{"compound": "gas-phase dissociation CoCp(chd)⁺ → CoCp⁺ + chd", "system": "chd: 1,3-cyclohexadiene", "method": "ωB97M-V//ωB97X-D3(BJ)", "remark": "not checked against measurements; the double hybrid and the other functionals disagree", "energy change on dissociation at 0 K [eV]": 2.71}
{"compound": "gas-phase dissociation Ru(CO)4(py)⁺ → Ru(CO)3(py) + CO⁺", "system": "py: pyridine", "method": "ωB97M-V//ωB97X-D3(BJ)", "remark": "not checked against measurements", "energy change on dissociation at 0 K [eV]": 8.98}
{"compound": "gas-phase dissociation Sn(OH)(iPr-amd)⁺ → Sn(iPr-amd) + OH⁺", "system": "iPr-amd: N,N'-diisopropylacetamidinato", "method": "ωB97M-V//ωB97X-D3(BJ)", "remark": "not checked against measurements", "energy change on dissociation at 0 K [eV]": 9.65}
{"compound": "gas-phase dissociation P(NEt2)2(OH)⁺ → P(NEt2)2⁺ + OH", "method": "ωB97M-V//ωB97X-D3(BJ)", "remark": "not checked against measurements", "energy change on dissociation at 0 K [eV]": 2.33}
{"compound": "the gas-phase dissociation CrCpF⁺ → CrCp + F⁺", "method": "ωB97M-V//ωB97X-D3(BJ)", "remark": "not checked against measurements", "energy change on dissociation at 0 K [eV]": 16.00}
{"compound": "gas-phase dissociation AsMe2(OtBu)⁺ → AsMe2 + OtBu⁺ (rearranged)", "method": "ωB97M-V//ωB97X-D3(BJ)", "remark": "not checked against measurements", "energy change on dissociation at 0 K [eV]": 0.99}
{"compound": "gas-phase dissociation SbCl3(NHMe2)⁺ (in loosely held pieces) → SbCl2(NHMe2)⁺ + Cl", "method": "ωB97M-V//ωB97X-D3(BJ)", "remark": "not checked against measurements", "energy change on dissociation at 0 K [eV]": 1.46}
{"compound": "gas-phase dissociation Cu(nacnac)(NH3)⁻ (in loosely held pieces) → Cu(NH3)⁻ (as loosely held pieces) + nacnac", "system": "nacnac: N,N'-dimethyl-2,4-pentanediiminato", "method": "ωB97M-V//ωB97X-D3(BJ)", "remark": "not checked against measurements; the ion is at best metastable; a dipole-bound anion wouldn't show in this basis", "energy change on dissociation at 0 K [eV]": 2.27}